Computed values

Crystal	Space group	Case	observed	Method	Remark	Result
Ni9O10	P-1	-	-	r2SCAN+U	-	mean atomic volume 9.4 Å³/atom
lithium cobalt iron sulfide Li4CoFeS4	P1	compare: mixture	-	LDA	-	LDA equilibrium volume 14.03 Å³/atom; E_f (LDA) -0.903 eV per atom; LDA max. site moment 1.36 Bohr magnetons
IrSe6SnTe	P-1	-	-	r2SCAN+rVV10	-	D_calc 6.12 g/cm³; energy relative to competing phases 71 meV per atom; cohesive energy Ec 3.54 eV per atom; Fermi-level density of states 0.11 per eV per atom
GeMo2N4	Cm	-	-	r²SCAN	-	D_calc 6.80 g/cm³; energy relative to competing phases 23 meV per atom; cohesive energy Ec 5.30 eV per atom; Fermi-level density of states 0.09 per eV per atom
manganese gallium boride Mn22GaB6	F-43m	-	-	r²SCAN	-	shear elastic modulus 96 GPa; Young's modulus E 223 GPa
B2CrHLiO6	P-1	-	-	r2SCAN+U	-	shear elastic modulus 93 GPa; Young's modulus E 225 GPa
silver titanium tin oxide Ag2TiSnO6	C2	-	-	r2SCAN+rVV10	-	formation energy -1.44 eV per atom
copper indium telluride CuIn3Te5	C2	-	-	r2SCAN+rVV10	-	magnetic moment 0.00 Bohr magnetons per atom
Ba3KO24Sr4Ta2V6	R-3m	-	-	r²SCAN	-	energy relative to competing phases 53 meV per atom
SiTe2	Ibam	-	SiTe2 (phase not stated): density = 4.39 g/cm³	rev-vdW-DF2	-	D_calc 4.67 g/cm³; energy relative to competing phases 43 meV per atom
zinc ruthenium oxide Zn2Ru2O5	C2/m	-	-	r²SCAN	-	max. atomic moment 0.64 Bohr magnetons; net magnetization 0.00 T; E(lowest non-FM order) − E(FM) -3 meV per magnetic atom
Fe-Co-Ni-Pt compound Fe2CoNi2Pt	P4/mmm	-	-	r²SCAN	-	D_calc 11.11 g/cm³; energy relative to competing phases 135 meV per atom; cohesive energy Ec 4.94 eV per atom; Fermi-level density of states 0.85 per eV per atom
strontium silver fluoride Sr2AgF7	C2	-	-	r²SCAN	-	magnetic moment 0.00 Bohr magnetons per atom
MAX-phase Cr2GaN	-	-	density = 6.82 g/cm³ (theoretical density from lattice parameters)	GGA-PBEsol	-	D_calc 7.15 g/cm³; energy relative to competing phases 13 meV per atom; Fermi-level density of states 0.68 per eV per atom
Na-Mg-Pb compound Na2Mg3Pb2	P42/mcm	(110) face	-	r²SCAN	-	surface energy per unit area 0.49 J/m2
Cu3O12ScTc3Y	R-3	-	-	r2SCAN+U+rVV10	-	D_calc 6.32 g/cm³
Li-Hg-Bi compound LiHgBi	Pnma	-	-	r2SCAN+D4	-	formation energy -0.24 eV per atom
GeSe6Y2Zr	P21/c	non-spin-polarized	-	r2SCAN+rVV10	-	D_calc 5.86 g/cm³; cohesive energy Ec 5.04 eV per atom
Ca-Hf-Pd compound CaHf5Pd	P1	-	-	r²SCAN	-	D_calc 10.53 g/cm³; energy relative to competing phases 53 meV per atom; cohesive energy Ec 5.60 eV per atom; Fermi-level density of states 0.76 per eV per atom
Li5SbSe	P63/mmc	-	-	r²SCAN	-	shear elastic modulus 27 GPa; Young's modulus E 62 GPa
Hf-Pd-Ga compound HfPd6Ga	P4/mmm	(100) face	-	r²SCAN	-	surface energy per unit area 1.56 J/m2
nickel iridium oxide Ni2IrO5	P-1	-	-	r2SCAN+U	-	mean atomic volume 9.8 Å³/atom
WFe5P3	Amm2	-	-	r2SCAN with spin-orbit coupling, self-consistent	-	MCA constant K from self-consistent r2SCAN calculations 1.60 MJ/m³; E_MCA per magnetic atom (self-consistent r2SCAN+SOC) 0.216 meV
barium vanadium oxide Ba3V2O7	P21/c	-	-	r²SCAN	-	shear elastic modulus 23 GPa; Young's modulus E 61 GPa
manganese iron gallium nitride Mn2Fe5GaN8	Cm	-	-	r²SCAN	-	shear elastic modulus 59 GPa; Young's modulus E 159 GPa
ScSn2Bi3	Cm	-	-	r2SCAN+rVV10	-	mean atomic volume 30.2 Å³/atom
cobalt germanide Co5Ge	P21/m	-	-	r²SCAN	-	shear elastic modulus 48 GPa; Young's modulus E 133 GPa
cubic Laves phase Ir2Sc	-	-	-	r2SCAN, harmonic	-	lowest optical phonon frequency ω_opt(Γ) in r2SCAN (< 0 if imaginary) -48 1/cm; frequency of the top phonon branch at Γ at the r2SCAN level, ignoring LO-TO splitting 257 1/cm; softest cell-doubling zone-boundary phonon in r2SCAN (imaginary frequencies given as negative) -35 1/cm; largest imaginary phonon frequency (r2SCAN, given as negative, 0 if none) -48 1/cm; highest frequency in the r²SCAN phonon dispersion 257 1/cm
La-Ru-Zn compound LaRuZn2	Cmcm	-	-	r2SCAN+rVV10	-	mean atomic volume 19.3 Å³/atom
SrCrCoPdP3	Pbcm	-	-	r²SCAN	-	mean atomic volume 17.1 Å³/atom
TiIn2Sn	P4/mmm	-	-	r²SCAN	the magnetic order is undecided	magnetic moment 0.00 Bohr magnetons per atom
sodium strontium bismuth selenide NaSrBiSe3	C2/m	-	-	r²SCAN	-	compression modulus 40 GPa